DFT results

| Compound | Space group | Method | Lattice constant a [angstrom] | Cell length c [angstrom] | Volumetric mass density [g/cm3] | avg. NN distance rNN [angstrom] | Separation of the closest pair of atoms [angstrom] |
|---|---|---|---|---|---|---|---|
| Co2Pd | I4/mmm | DFT (PBEsol) | 2.604 | 10.53 | 10.43 | 2.457 | 2.383 |